First-principles data

## AlInGa2P3Sb in Pm
r2SCAN results
energy relative to the composition-weighted average of In₂Ga₂P₃Sb and Al₂Ga₂P₃Sb in their R3m forms: -2.018 meV/atom